Simulation summary

* CdZnSeS (space group #160): r2SCAN mn* parallel to the (001) plane 0.15 m0, effective mass of electrons along the crystallographic c axis 0.16 m0
* Ag3AmF7 (space group #8): r2SCAN me* (5° from [101]) 36 m0
* Ba2Pa(SH)S4 (space group #36): r2SCAN+rVV10 electron m* (∥ a) 4.7 m0, effective mass of electrons along the crystallographic c axis 13 m0
* Tl2MnBr3F (space group #71): r2SCAN+U+rVV10 electron m* (∥ a) 0.23 m0, electron effective mass along the b axis 0.30 m0
* CsGaTiO4 (space group Cm): r2SCAN electron effective mass along a direction 15° from the reciprocal axis c* 16 m0, electron effective mass along the b axis 27 m0, effective electron mass at 15° to the a direction 34 m0
* Li2Fe(PO4)2 (space group #2): r2SCAN+U me* (27° from [1−11]) 4.3 m0
* MgMnO2 (space group #59): r2SCAN+U electron effective mass along the b axis 0.34 m0, effective mass of electrons along the crystallographic c axis 0.35 m0, electron m* (∥ a) 0.36 m0
* YInSe2 (space group #160): r2SCAN+rVV10 mn* parallel to the (001) plane 0.53 m0, effective mass of electrons along the crystallographic c axis 0.42 m0
* KSnH3 (space group #11): r2SCAN me* (8° from [101]) 0.67 m0, electron effective mass along the b axis 0.71 m0, me* (14° from [10−1]) 0.87 m0
* Li2LaIrH8 (space group #147): r2SCAN mn* parallel to the (001) plane 0.81 m0, effective mass of electrons along the crystallographic c axis 0.55 m0
* LuGeTe3 (space group #162): r2SCAN+rVV10 mn* parallel to the (001) plane 0.36 m0, effective mass of electrons along the crystallographic c axis 2.2 m0
* C8H7NS (space group P21): r2SCAN+rVV10 electron effective mass along [101] 1.9 m0, electron effective mass along the b axis 2.0 m0, me* (19° from [10−1]) 5.7 m0
* La2ZnSnSe5 (space group #36): r2SCAN+rVV10 electron m* (∥ a) 0.67 m0, effective mass of electrons along the crystallographic c axis 1.8 m0, electron effective mass along the b axis 1.9 m0
* RbNa2PSe4 (space group #114): r2SCAN+rVV10 mn* parallel to the (001) plane 0.74 m0, effective mass of electrons along the crystallographic c axis 0.53 m0
* Rb2Pt3S4 (space group #69): r2SCAN+rVV10 electron m* (∥ a) 0.52 m0, effective mass of electrons along the crystallographic c axis 1.1 m0, electron effective mass along the b axis 2.5 m0
* PuHfO3 (space group #62): r2SCAN electron m* (∥ a) 1.3 m0, electron effective mass along the b axis 1.8 m0, effective mass of electrons along the crystallographic c axis 2.9 m0